DFT results

Se2S (C2), temperature: 900, bands: hse06, carriers: electrons, doping: 19 by r²SCAN's bands fitted to HSE06's (with spin-orbit coupling) → band gap of the bands used, in HSE06 with spin-orbit coupling 2.32 eV
CdSb2 (I4_122), temperature: 600, bands: hse06, carriers: holes, doping: 19 by r²SCAN's bands fitted to HSE06's (with spin-orbit coupling) → band gap of the bands used, in HSE06 with spin-orbit coupling 0.34 eV
Y4C3 (I-43d) by r²SCAN's bands fitted to HSE06's (with spin-orbit coupling) → band gap of the bands used, in HSE06 with spin-orbit coupling 1.13 eV
AgSe (Pbca), temperature: 300, bands: hse06, carriers: holes, doping: 19 by r²SCAN's bands fitted to HSE06's (with spin-orbit coupling) → band gap of the bands used, in HSE06 with spin-orbit coupling 1.19 eV
AgAuSiSe3 (Cc), temperature: 600, bands: hse06, carriers: electrons, doping: 19 by r²SCAN's bands fitted to HSE06's (with spin-orbit coupling) → band gap of the bands used, in HSE06 with spin-orbit coupling 2.24 eV
Sr2Mg2Sb3 (C2/m) by r²SCAN's bands fitted to HSE06's (with spin-orbit coupling) → band gap of the bands used, in HSE06 with spin-orbit coupling 0.76 eV
half-Heusler TiNiSn (F-43m) by r²SCAN's bands fitted to HSE06's (with spin-orbit coupling) → band gap of the bands used, in HSE06 with spin-orbit coupling 0.61 eV
Zr2Ni2InBi (I-42d), temperature: 900, bands: hse06, carriers: electrons, doping: 19 by r²SCAN's bands fitted to HSE06's (with spin-orbit coupling) → band gap of the bands used, in HSE06 with spin-orbit coupling 0.50 eV
As2Te2Se (P2_1/c), temperature: 600, bands: hse06, carriers: electrons, doping: 19 by r²SCAN's bands fitted to HSE06's (with spin-orbit coupling) → band gap of the bands used, in HSE06 with spin-orbit coupling 0.87 eV
TlCuO (I-4m2), temperature: 900, bands: hse06, carriers: electrons, doping: 19 by r²SCAN's bands fitted to HSE06's (with spin-orbit coupling) → band gap of the bands used, in HSE06 with spin-orbit coupling 1.38 eV
Cu3Sn2Ge3P6 (I-43m), temperature: 600, bands: hse06, carriers: electrons, doping: 19 by r²SCAN's bands fitted to HSE06's (with spin-orbit coupling) → band gap of the bands used, in HSE06 with spin-orbit coupling 0.61 eV
CuAu3Ga3AlTe8 (P-4) by r²SCAN's bands fitted to HSE06's (with spin-orbit coupling) → band gap of the bands used, in HSE06 with spin-orbit coupling 0.63 eV
NaInTe2 (I-42d), temperature: 300, bands: hse06, carriers: electrons, doping: 19 by r²SCAN's bands fitted to HSE06's (with spin-orbit coupling) → band gap of the bands used, in HSE06 with spin-orbit coupling 1.92 eV
MgTe2 (Pbca), temperature: 600, bands: hse06, carriers: holes, doping: 19 by r²SCAN's bands fitted to HSE06's (with spin-orbit coupling) → band gap of the bands used, in HSE06 with spin-orbit coupling 1.61 eV
BeH2 (P4_2/mnm), temperature: 300, bands: hse06, carriers: electrons, doping: 19 by r²SCAN's bands fitted to HSE06's (with spin-orbit coupling) → band gap of the bands used, in HSE06 with spin-orbit coupling 4.42 eV
ordered Cd0.5Zn0.5Sb1.5As0.5 (P4_1) by r²SCAN's bands fitted to HSE06's (with spin-orbit coupling) → band gap of the bands used, in HSE06 with spin-orbit coupling 0.68 eV
Ag2CdGeTe4 (Pc) by r²SCAN's bands fitted to HSE06's (with spin-orbit coupling) → band gap of the bands used, in HSE06 with spin-orbit coupling 0.67 eV
IrSbTe (P2_13), temperature: 900, bands: hse06, carriers: holes, doping: 19 by r²SCAN's bands fitted to HSE06's (with spin-orbit coupling) → band gap of the bands used, in HSE06 with spin-orbit coupling 1.22 eV
GeO2 (I41/amd), temperature: 300, bands: hse06, carriers: electrons, doping: 19 by r²SCAN's bands fitted to HSE06's (with spin-orbit coupling) → band gap of the bands used, in HSE06 with spin-orbit coupling 4.48 eV
ordered ZnSb1.5As0.5 (P4_1), temperature: 900, bands: hse06, carriers: electrons, doping: 19 by r²SCAN's bands fitted to HSE06's (with spin-orbit coupling) → band gap of the bands used, in HSE06 with spin-orbit coupling 1.04 eV
CuSbTe2 (Pnma), temperature: 600, bands: hse06, carriers: holes, doping: 19 by r²SCAN's bands fitted to HSE06's (with spin-orbit coupling) → band gap of the bands used, in HSE06 with spin-orbit coupling 0.63 eV
CsZnSb (P6_3/mmc), temperature: 600, bands: hse06, carriers: holes, doping: 19 by r²SCAN's bands fitted to HSE06's (with spin-orbit coupling) → band gap of the bands used, in HSE06 with spin-orbit coupling 0.91 eV
Sb2Te3 (P6_3mc), temperature: 600, bands: hse06, carriers: holes, doping: 19 by r²SCAN's bands fitted to HSE06's (with spin-orbit coupling) → band gap of the bands used, in HSE06 with spin-orbit coupling 0.10 eV
LaAgSe2 (P-42_1m) by r²SCAN's bands fitted to HSE06's (with spin-orbit coupling) → band gap of the bands used, in HSE06 with spin-orbit coupling 1.90 eV
BaCdPbP2 (R-3m), temperature: 600, bands: hse06, carriers: holes, doping: 19 by r²SCAN's bands fitted to HSE06's (with spin-orbit coupling) → band gap of the bands used, in HSE06 with spin-orbit coupling 0.37 eV
orthorhombic Ca2Sn, temperature: 600, bands: hse06, carriers: electrons, doping: 19 by r²SCAN's bands fitted to HSE06's (with spin-orbit coupling) → band gap of the bands used, in HSE06 with spin-orbit coupling 0.37 eV
Zn4SbPI2 (I-42m), temperature: 900, bands: hse06, carriers: electrons, doping: 19 by r²SCAN's bands fitted to HSE06's (with spin-orbit coupling) → band gap of the bands used, in HSE06 with spin-orbit coupling 1.92 eV
KMgSb (P4/nmm) by r²SCAN's bands fitted to HSE06's (with spin-orbit coupling) → band gap of the bands used, in HSE06 with spin-orbit coupling 1.68 eV
MgSn4Te5 (C2/m), temperature: 600, bands: hse06, carriers: holes, doping: 19 by r²SCAN's bands fitted to HSE06's (with spin-orbit coupling) → band gap of the bands used, in HSE06 with spin-orbit coupling 0.26 eV
AgHg2AlTe4 (I-42m), temperature: 600, bands: hse06, carriers: electrons, doping: 19 by r²SCAN's bands fitted to HSE06's (with spin-orbit coupling) → band gap of the bands used, in HSE06 with spin-orbit coupling 0.73 eV
Ga2Te5 (I4/m), temperature: 600, bands: hse06, carriers: electrons, doping: 19 by r²SCAN's bands fitted to HSE06's (with spin-orbit coupling) → band gap of the bands used, in HSE06 with spin-orbit coupling 1.44 eV
SnWO4 (Pnna), temperature: 900, bands: hse06, carriers: electrons, doping: 19 by r²SCAN's bands fitted to HSE06's (with spin-orbit coupling) → band gap of the bands used, in HSE06 with spin-orbit coupling 1.94 eV